DFT results

In₅P₂Sb₃(010) surface in Immm, thickness t = 11.5 Å by DFT-r2SCAN -> average nearest-neighbor distance ⟨d_NN⟩ 2.739 Å, film thickness measured between the outermost atomic centers 10.99 Å, smallest interatomic separation 2.599 Å
SrLa₅Ag₆ in Cmmm by WC -> D(E) averaged from about 0.4 eV below to about 0.4 eV above E_F 1.004 states/eV per atom